## monoclinic (P21/c) HfO2 with Sr on 9.38% of the cation sites and compensating vacancies on 4.69% of the O sites, stress-free, one quasi-random Hf29Sr3O61 cell
r2SCAN+rVV10 results
effective coordination number of Sr: 6.4
mean bond length of Sr: 2.422 Å
effective coordination number of Hf: 6.4
mean bond length of Hf: 2.117 Å
effective coordination number of O: 3.3
mean bond length of O: 2.126 Å

## iridium (Fm-3m, #225), hop of a single Ta impurity into an adjacent Ir vacancy, jump vector (0, 0.5, 0.5) in fractional coordinates, jump length 2.72 Å
DFT (r2SCAN) results
remark: not checked against measurements
energy barrier: 2.36 eV

## hydroxylated m-ZrO2(-111) slab carrying 4.5 bridging OH per nm², tricarbonyl(1,3-cyclohexadiene)ruthenium adsorbed, 1.33 nm² supercell, gas pressure 10 Pa
transition-state theory on r2SCAN+rVV10 results
remark: not checked against measurements
log10 of the equilibrium fractional coverage by the intact molecule, ignoring reactions (250 °C): -6.7

## amorphous Si3N4 with 4.3 NH2 and 4.3 NH per nm², dichlorobis(cyclopentadienyl)hafnium adsorbed on a full inhibitor layer of acetylacetone (enol) (bound by Hacac + NH2* → C5H7O2* + NH3; 3.4 per nm²), less one molecule per cell,, 1.16 nm² cell
transition-state theory on ωB97M-V//r2SCAN+rVV10 results
remark: not checked against measurements; one patch of a glass that a learned potential made; the slab has a lower form; with estimated vibrations
Arrhenius activation energy of molecular desorption (250 °C): 1.00 eV
log10 of the rate constant of molecular desorption in s⁻¹ (150 °C): 5.7
log10 of the rate constant of molecular desorption in s⁻¹ (250 °C): 8.0
log10 of the rate constant of molecular desorption in s⁻¹ (350 °C): 9.5